At the PBEsol on r2SCAN+rVV10 geometries level, a substrate-free film of 10 cation layers cut parallel to (11-20) from a wurtzite-type AlN crystal (P63mc) (surface loading of 4 H2O for every 27 Å² of each face) (remark: not checked against measurements) shows an energy above the bulk hexagonal wurtzite phase (P63mc) plus free H2O at 0 K of -373.5 meV per cation.